Calculated properties

At the r²SCAN level, a neutral V_{Mo} center in Ti-Mo-Pd compound TiMoPd₆ in Pmm2 (32-atom simulation cell) shows an average DOS within approximately ±0.4 eV of the Fermi level of 0.620 states/eV per atom. According to PET-MAD-S 1.6 (machine-learned potential), TaMo2B2 in P4/mbm has an average volume per atom of 11.8 Å³ per atom. According to r²SCAN, the Ti-Zr-Co-Rh compound Ti₂ZrCoRh₂ in I4mm (remark: doubtful) has a largest local magnetic moment (spin contribution) of 1.365 μB. According to GGA-PBEsol, the (110) face of Co-Ni-Sn compound CoNi₂Sn₄ in C2/m (3.8 Å thin film) has an average DOS within approximately ±0.2 eV of the Fermi level of 0.988 states/eV per atom, a spin polarisation in the vicinity of the Fermi level of -53.15 % and a largest local magnetic moment (spin contribution) of 1.536 μB. According to GGA-PBEsol, the (100) As4 Ga5 P1 surface in I4̄m2 (7.9 Å thin film) has a CBM depth below vacuum of 4.09 eV. At the HSE level, a Hg_{Ga} center (site 2 of 3) in Ca-Ir-Zn-Ga compound Ca₂Ir₃ZnGa₄ in P4̄m2 (substituted fraction x = 1/16) shows an average DOS within approximately ±0.4 eV of the Fermi level of 0.365 states/eV per atom. According to r²SCAN, SrCoRh₄P₂ (strontium cobalt rhodium phosphide) in Immm has a ρ of 8.513 g cm⁻³, an average nearest-neighbor distance ⟨d_NN⟩ of 2.358 angstrom, a unit cell dimension a of 3.849 angstrom, a lattice parameter b of 6.758 angstrom, a lattice constant c of 9.302 angstrom and a mean nearest-neighbour distance of Rh of 2.326 angstrom. According to GGA-PBEsol, YSc₄In₃N₈ (yttrium scandium indium nitride) in Cm has a calculated largest E_g near the Fermi energy of 1.352 eV and a calculated energy gap between occupied and unoccupied states of 1.352 eV.